First-principles data

Within HSE06+D3, CaSrSeS (#160) is found to have a formation energy from the elements of -2.40 eV per atom.
Within DFT (LDA), Co4Zr3Si4 (#139) is found to have a formation energy from the elements of -0.92 eV per atom.
Mg4NiO5 (Ama2) was studied in r²SCAN+U, where its formation energy from the elements equals -2.61 eV per atom.
Th2La2NaB (#164) was studied in DFT-r2SCAN, where its formation energy from the elements equals 0.02 eV per atom.